First-principles data

1. amorphous In-Ga-Zn oxide (In:Ga:Zn = 2:1:3), Zn atom (bonded to 4 O; 3.21 Å from the defect) at an O vacancy (charge 0; the missing O was bonded to 1 In, 1 Ga and 2 Zn; nearest metals Ga at 1.7 Å, In at 1.9 Å, Zn at 2.0 Å, Zn at 2.6 Å and Ga at 2.8 Å): r²SCAN (remark: not checked against measurements; a learned potential made the glass; it may ionize in a larger cell; with the core hole its sign may differ) initial-state chemical shift of the Zn 1s binding energy from its mean in the defect-free film 0.01 eV, defect-induced initial-state shift in the Zn 1s binding energy of the same atom -0.19 eV
2. InGaZnO4 with an amorphous structure, Zn atom (bonded to 4 O; 3.28 Å from the defect) at an O vacancy holding two H (charge 0; as two H on metals; the missing O was bonded to 1 Ga and 2 Zn; nearest metals Zn at 1.5 Å, Zn at 2.7 Å, Zn at 2.8 Å, Zn at 3.5 Å and Ga at 3.5 Å): r²SCAN (remark: not checked against measurements; a learned potential made the glass; the structure isn't a minimum in HSE06; includes a lasting rearrangement of the glass; with the core hole its sign may differ) initial-state chemical shift of the Zn 1s binding energy from its mean in the defect-free film 0.02 eV, defect-induced initial-state shift in the Zn 1s binding energy of the same atom -0.25 eV
3. amorphous In-Ga-Zn oxide (In:Ga:Zn = 5:1:6), Zn atom (bonded to 4 O; 3.59 Å from the defect) at an O vacancy holding one H (charge +1; as H on metal; the missing O was bonded to 1 In, 1 Ga and 1 Zn; nearest metals Ga at 1.8 Å, In at 2.0 Å, Zn at 2.8 Å, In at 3.4 Å and Zn at 3.7 Å): r²SCAN (remark: not checked against measurements; a learned potential made the glass; without the cell's charged background, about 0.2 eV higher per unit of positive charge; with the core hole its sign may differ) initial-state chemical shift of the Zn 1s binding energy from its mean in the defect-free film -0.12 eV, defect-induced initial-state shift in the Zn 1s binding energy of the same atom -0.01 eV
4. amorphous In-Ga-Zn oxide (In:Ga:Zn = 1:1:4), Zn atom (bonded to 3 O and 1 H; to 4 O without the defect; 1.56 Å from the defect) at an O vacancy holding one H (charge -1; as H on metal; the missing O was bonded to 1 In and 3 Zn; nearest metals Zn at 1.6 Å, Zn at 1.8 Å, In at 2.0 Å, Zn at 2.1 Å and Zn at 3.5 Å): r²SCAN (remark: not checked against measurements; a learned potential made the glass; it may ionize in a larger cell; metals trap two of the electrons, and in HSE06 such forms are almost never as stable as charge +1; without the cell's charged background, about 0.2 eV higher per unit of positive charge; with the core hole its sign may differ) initial-state chemical shift of the Zn 1s binding energy from its mean in the defect-free film 0.85 eV, defect-induced initial-state shift in the Zn 1s binding energy of the same atom 0.88 eV
5. In-Ga-Zn oxide (amorphous, 4:2:3 metal atomic ratio), Zn atom (bonded to 4 O; to 5 O without the defect; 2.31 Å from the defect) at an O vacancy holding one H (charge -1; as H on metal; the missing O was bonded to 3 In and 1 Zn; nearest metals In at 2.2 Å, In at 2.2 Å, Zn at 2.3 Å, In at 2.3 Å and Ga at 3.2 Å): r²SCAN (remark: not checked against measurements; a learned potential made the glass; it may ionize in a larger cell; metals trap two of the electrons, and in HSE06 such forms are almost never as stable as charge +1; without the cell's charged background, about 0.2 eV higher per unit of positive charge; with the core hole its sign may differ) initial-state chemical shift of the Zn 1s binding energy from its mean in the defect-free film 0.07 eV, defect-induced initial-state shift in the Zn 1s binding energy of the same atom 0.60 eV
6. non-crystalline In-Zn oxide of metal composition In:Zn = 1:3, Zn atom (bonded to 4 O; 2.73 Å from the defect) at an O vacancy holding one H (charge +1; as H on metal; the missing O was bonded to 2 In and 2 Zn; nearest metals In at 2.1 Å, Zn at 2.2 Å, In at 2.5 Å, Zn at 2.7 Å and Zn at 2.7 Å): r²SCAN (remark: not checked against measurements; a learned potential made the glass; without the cell's charged background, about 0.2 eV higher per unit of positive charge; with the core hole its sign may differ) initial-state chemical shift of the Zn 1s binding energy from its mean in the defect-free film -0.11 eV, defect-induced initial-state shift in the Zn 1s binding energy of the same atom 0.15 eV
7. In-Ga-Zn oxide (amorphous, 2:1:1 metal atomic ratio), Zn atom (bonded to 4 O; 2.61 Å from the defect) at interstitial H (charge -1; as a hydroxyl; nearest metals In at 2.6 Å, Zn at 2.6 Å, In at 2.6 Å, In at 2.6 Å and Zn at 2.7 Å): r²SCAN (remark: not checked against measurements; a learned potential made the glass; it may ionize in a larger cell; metals trap two of the electrons, and in HSE06 such forms are almost never as stable as charge +1; without the cell's charged background, about 0.2 eV higher per unit of positive charge; with the core hole its sign may differ) initial-state chemical shift of the Zn 1s binding energy from its mean in the defect-free film 0.42 eV, defect-induced initial-state shift in the Zn 1s binding energy of the same atom 0.20 eV
8. In-Ga-Zn oxide (amorphous, 1:1:2 metal atomic ratio), Zn atom (bonded to 4 O; 3.34 Å from the defect) at an O vacancy holding two H (charge 0; as two H on metals; the missing O was bonded to 1 In, 1 Ga and 2 Zn; nearest metals In at 1.9 Å, Zn at 2.4 Å, Zn at 2.4 Å, Ga at 2.7 Å and Zn at 3.4 Å): r²SCAN (remark: not checked against measurements; a learned potential made the glass; includes a lasting rearrangement of the glass; with the core hole its sign may differ) initial-state chemical shift of the Zn 1s binding energy from its mean in the defect-free film 0.33 eV, defect-induced initial-state shift in the Zn 1s binding energy of the same atom 0.13 eV